Calculated properties

ordered In₀.₅Al₀.₃₇₅Ga₀.₁₂₅S₀.₇₅Se₀.₂₅, 2D sheet / PBEsol+D3 / computed band gap 2.05 eV
Mg₃Zn₅S₃O₂SeTe₂ (space group Pmm2) / DFT-r2SCAN / density of states within about 0.4 eV of the Fermi level 0.058 states/eV per atom
Y₂CI₂ (space group P3̄m1), 2D sheet, 1L nanosheet / optB86b-vdW / electron affinity 4.73 eV
Ir5Ge7 (space group I4mm), neutral Ge vacancy (site 2 of 3), 36-atom cell / DFT-HSE06 / density of states within about 0.4 eV of the Fermi level 0.326 states/eV per atom
B1 aluminum nitride, As at the Al position (AsAl), substitution level 1/27 / SCAN (remark: doubtful: it includes the strain energy of another functional's geometry) / substitution energy 7.16 eV
Ag5Pb2O6 (space group P-31m), neutral C interstitial, 26-atom cell / DFT-r2SCAN / largest shift of a host atom 1.018 Å
CaPtAl (space group P4/nmm), (100) face, 10.5 Å thick / MS0 / computed band gap 0.00 eV
RhZn₂Al₆ (space group P6̄2m), (101̄0) face, 18.4 Å thick / HSE03 / density of states within about 0.2 eV of the Fermi level 0.304 states/eV per atom